Simulation summary

compound & space group & case & method & remark & result \\
\hline
HfB2 (hafnium boride) & P6/mmm, No. 191 & fluorine interstitial migration, highest saddle point along the three-dimensional migration path, F with 2 B in its first coordination shell & r2SCAN meta-GGA & rough, from a coarse k-mesh & relaxation volume 13.9 Å³ \\
zb-ZnS(110) with one H2S per outermost Zn, 1/3 dissociated into SH + H & - & surface S atom (bonded to H and Zn; accepting an H bond from O, donating an H bond to S; 0.1 Å above the adsorbate-free surface's top heavy atom) beside reacted O3 (split into HO2 (with H from the slab, on S) and HOS (with SH from the slab, on Zn)), coverage 0.82 × 10¹⁴ cm⁻² & r²SCAN+rVV10 & the surface is metastable, as it has a lower form; other products may be lower & bond length S-H 1.35 Å; bond length S-Zn 2.26 Å; hydrogen-bond length from H to its acceptor (donated to S) 2.59 Å; hydrogen-bond length from H to its acceptor (accepted from O) 2.01 Å \\
orthorhombic Hf0.5Zr0.5O2(100)/amorphous SiO2 stack & - & O atom (bonded to 1 H at 0.98 Å, 1 Si at 1.67 Å and 1 Hf at 2.35 Å; bonded to the added H; 0.5 Å into the amorphous SiO2 from the interface) at an O vacancy with added 2 H (charge +4; 0.7 Å into the amorphous SiO2 from the interface) in a stack & HSE06 ΔSCF & atoms' shifts narrowly missed their lab check; one small model of the interface; the alloy is an ordered stand-in; the passivant doesn't stay bonded at the defect; includes this model's interface dipole & core-level O 1s binding-energy shift (relative to the mean line inside the orthorhombic Hf0.5Zr0.5O2 without the defect) 3.72 eV \\
the aqueous cleavage of the In-O bond of In(OH)2(H2O)-OIn(OH)2(H2O) (a cluster model of In2O3) by HF & - & 3 further explicit waters, etchant at 1 mol/L, a path on which the metal first binds the new group & r²SCAN-D4/SMD//B3LYP-D4 & this method missed its lab check; the metal has fewer neighbors than in many solids, so may react far more easily than its film; the metal may hold too few waters; ωB97M-V's barriers on metals are below measured ones; forms with a further bridge, which can be much lower, were left out & Gibbs energy barrier at 25 °C (largest rise from the reactants or any minimum reached first) 33.6 kJ/mol; log10 of the Eyring rate per bond in s⁻¹ (25 °C, 1 mol/L of etchant) 6.9 \\